| Formula | System | Functional | E_ads(O) from RPBE [eV] |
|---|---|---|---|
| rock-salt DyP | (100) surface | RPBE | 0.07 |